Computed values

formula & case & theory & remark & result \\
\hline
oxidative addition reaction RhCl(PF3) + HBr → RhHBrCl(PF3) in the gas phase & - & CCSD(T)//ωB97X-D3(BJ) & the same calculation in ωB97M-V missed its lab check on activation energies; a large T1 diagnostic; its basis overbinds saddles with such heavy atoms, so the barrier is probably too low & activation enthalpy at 298 K (from separated reactants, triplet path) -5.5 kJ/mol \\
gas-phase protolytic ligand exchange between RuF5 and (CH3)2NNH2 forming Ru(CH3N(CH3)NH)F4 and HF & - & r2SCAN-D4//ωB97X-D3(BJ) & the same calculation in ωB97M-V missed its lab check on activation energies & activation enthalpy at 298 K (from separated reactants, doublet path) -137.8 kJ/mol \\
gas-phase insertion MoHCp(CO)3 + SiCl2 → Mo(SiHCl2)Cp(CO)3 & - & r2SCAN-D4//ωB97X-D3(BJ) & the same calculation in ωB97M-V missed its lab check on activation energies & activation enthalpy at 298 K (from separated reactants, singlet path) 18.9 kJ/mol \\
gas-phase oxidative addition Ru(Me-amd)2(CO) + CH3OH → RuH(Me-amd)2(CH3O)(CO) & Me-amd: N,N'-dimethylacetamidinate & r2SCAN-D4//ωB97X-D3(BJ) & the same calculation in ωB97M-V missed its lab check on activation energies; part of the path wasn't followed, so the barrier may be higher & activation enthalpy at 298 K (from separated reactants, singlet path) 35.1 kJ/mol \\